Q: What does DFT-PBEsol give for CaCl2 [P42/mnm] (at 6 GPa)?
A: The orientationally averaged effective hole mass (harmonic average) is 1.804 m_0.

Q: What does LAK give for SnSi₂ [#225] (remark: doubtful: it includes the strain energy of another functional's geometry)?
A: The energy relative to the I4̄m2 phase is 922.0 meV/atom.

Q: What does DFT-PBE give for AgIn₂Sn [#160] (remark: doubtful: it includes the strain energy of another functional's geometry)?
A: The E_form is 0.10 eV per atom.

Task: estimate the r²SCAN+D3(BJ) result for SrCa2F6 [I4/mmm] (+1% biaxial strain in the (001) plane).
Answer: ε(0) 7.3

Task: estimate the DFT-PBE result for titanium monosilicide [#65] (remark: without LO-TO splitting).
Answer: highest phonon wavenumber at q = 0 (without LO–TO splitting) 352 cm-1

Task: estimate the DFT-HSE06 result for LiHS [Ama2] (+2.25% shear strain between [001] and [010]).
Answer: computed min. direct gap 4.626 eV

Task: estimate the BLYP result for Ni2NH [P-4m2] (at 4 GPa).
Answer: volume 8.7 Å³ per atom

As measured, CoPt (P4/mmm) has a formation enthalpy of -26.8 kJ/mol, or -0.139 eV/atom (ordered).
Q: What does DFT (LDA) give for Bh CoPt (remark: doubtful: it includes the strain energy of another functional's geometry)?
A: The E_form is 0.02 eV per atom.

Task: estimate the DFT-PBE result for GeSi2O6 [C2] (+2% biaxial strain in the (001) plane).
Answer: volume 14.1 Å³ per atom

Q: What does GLLB-SC give for InAl₂N₃ [#36] (under biaxial strain of -2% in the (001) plane)?
A: The computed energy gap is 3.97 eV.

Q: What does DFT-PBEsol give for TaNb2W3 [Pm]?
A: The volume is 16.5 Å³ per atom.

Q: What does DFT-r2SCAN give for tantalum carbide [#156]?
A: The average DOS within approximately ±0.4 eV of the Fermi level is 0.375 states/eV per atom.

Q: What does DFT-PBEsol give for Bi₂AlFeO₆ [#146] (under uniaxial strain of +1.5% in the [0001] direction) (remark: not the ground state)?
A: The magnetic moment is 0.50 μB/atom.

Task: estimate the revTPSS result for TaNbO₄ [#65].
Answer: average DOS within approximately ±0.2 eV of the Fermi level 0.453 states/eV per atom

Task: estimate the DFT-PBEsol result for Ba₂SrO₃ [#164].
Answer: B0 83 GPa

Task: estimate the DFT-PBEsol result for Mg₂SSe [#115] (under uniaxial strain of +0.8% in the [001] direction).
Answer: volume 24.3 Å³ per atom

Q: What does DFT-PBE give for NbVW₂Ge₄Si₄ [#47] ([010], [100] shear strain component = +2.25%)?
A: The average nearest-neighbor distance ⟨dNN⟩ is 2.648 Å, the minimum distance from W to its nearest neighbors is 2.652 Å and the longest center-to-vertex distance in the W coordination polyhedron is 2.784 Å.

Q: What does PBE+D3(BJ) give for CuAu-ordered InGaSb₂ (under biaxial strain of +1% in the (001) plane)?
A: The volume is 32.2 Å³ per atom.

Q: What does PBE+D3(BJ) give for In₃GaS₄ [#156] (using the In₃GaSe₄ cell parameters)?
A: The electron effective mass is 0.17 m_0.

Q: What does MACE-MPA-0 (machine-learned potential) give for Nb3VC2 [P3m1]?
A: The volume is 13.3 Å³ per atom.

Task: estimate the Tersoff (force field) result for Ge₇Si [#35] (under biaxial strain of +1% in the (001) plane).
Answer: strain energy Es 2.492 meV/atom and mean biaxial stress (tension positive) 1.743 GPa

Task: estimate the DFT-r2SCAN result for PtNi₃Ge₂Si₂ [#6].
Answer: average DOS within approximately ±0.2 eV of the Fermi level 0.274 states/eV per atom

Task: estimate the DFT-r2SCAN result for Ba3Ti3O8 [C2/m] (+2% uniaxial strain along [100]).
Answer: average DOS within approximately ±0.4 eV of the Fermi level 0.248 states/eV per atom, spin polarisation in the vicinity of the Fermi level 64.71 % and maximum spin magnetic moment on a single atom 0.586 Bohr magnetons

Task: estimate the PBE+D3(BJ) result for In₂GaSb₂As [#44] (remark: without LO-TO splitting).
Answer: highest phonon wavenumber at q = 0 (without LO–TO splitting) 238 cm-1

Q: What does DFT-PBE give for ScLuAl₂O₆ [#51] (pressure: 6 GPa)?
A: The electron effective mass is 1.52 m_0.

Q: What does DFT-PBE give for Be3ZnO4 [Amm2] (remark: without LO-TO splitting)?
A: The highest phonon wavenumber at q = 0 (without LO–TO splitting) is 885 cm-1.

Task: estimate the PBE+U result for SrNb₂V₂O₁₁ [#166].
Answer: E_form -2.85 eV per atom

Q: What does DFT-PBEsol give for TiWO₅ [#38] (+3.6% biaxial (001) strain at constant perpendicular cell length) (remark: doubtful: the average over energy may be far from the value at the Fermi level itself, and can even change the other way)?
A: The average DOS within approximately ±0.2 eV of the Fermi level is 0.083 states/eV per atom.

Q: What does PBE+U give for Rb3NiGe2O7 [C2/c]?
A: The maximum spin magnetic moment on a single atom is 2.090 Bohr magnetons.

Task: estimate the DFT-PBEsol result for TaVCN [#174].
Answer: E_form -0.66 eV per atom

Task: estimate the DFT-PBEsol result for Al₄PAs₂Sb [#8].
Answer: volume 24.0 Å³ per atom

Q: What does PW91+U give for La2CoZrO6 [P4/mmm] (on the lattice of La2CoTiO6)?
A: The magnetic moment is 0.27 μB/atom.